Compound	Symmetry	Case	Method	Remark	Surface energy [J/m2]	experiment
WTiSi2	Imm2	(100) surface, 6.2 Å film	MACE-MPA-0 (machine-learned potential)	-	2.08	-
(0001)-oriented corundum-type Ti2O3 surface	R-3c	9.3 Å film	PBE	doubtful: it includes the strain energy of another functional's geometry	1.60	-
(1 0 1)-oriented ordered Na2S0.5Se0.5 surface	P4/mmm	15.3 Å film	SevenNet-l3i5 (machine-learned potential)	-	0.19	-
(11-20)-oriented CSi3 surface	P3m1	5.1 Å film	PW91	doubtful: it includes the strain energy of another functional's geometry	0.96	-
(1 0 0)-oriented IrCoGeSi surface	P21	9.2 Å film	r2SCAN	-	1.63	-
Li2Ga	Cmcm	(010) surface, 18.7 Å film	PBEsol	-	1.31	-
(1 1 0)-oriented Nb surface	-	13.9 Å film	MACE-MPA-0 (machine-learned potential)	-	2.05	Nb (Im-3m): mean surface energy 2.1 J/m² (high temperature, printed temperature unit doubtful)
Ba2CuO3	Immm	(001) surface, 13.0 Å film	MACE-MPA-0 (machine-learned potential)	-	0.42	-
(0 0 1)-oriented Pd3B surface	Pnma	9.7 Å film	PBEsol	-	1.67	-
PdZnAl4	I422	(100) surface, 12.4 Å film	WC	doubtful: it includes the strain energy of another functional's geometry	1.35	-
Si2CGe	P3m1	(11-20) surface, 6.9 Å film	r2SCAN	-	0.42	-
(0 1 0)-oriented Na3ScCl6 surface	P21/c	3.6 Å film	PBE	-	0.33	-
Al5InN6	C2/m	(010) surface, 13.3 Å film	PBEsol	-	3.38	-
(11-20)-oriented ordered Cd0.5Zn0.5O surface	P3m1	6.8 Å film	PBEsol	-	0.76	-
pyrite-type PtBi2	Pa-3	(001) surface, 10.1 Å film	PBE	doubtful: it includes the strain energy of another functional's geometry	0.56	-
(11-20)-oriented ordered Ta0.5Nb0.5N surface	P-6m2	7.3 Å film	PBE	doubtful: it includes the strain energy of another functional's geometry	3.16	-